| compound | symmetry | theory | result |
|---|---|---|---|
| CuPtSbS3 | P212121 | r2SCAN | total magnetic moment per atom 0.00 μB/atom |
| NaCl-type zirconium monoarsenide | - | anisotropic Eliashberg theory in r²SCAN | superconducting transition temperature from anisotropic Eliashberg theory with the r2SCAN functional 7.9 K |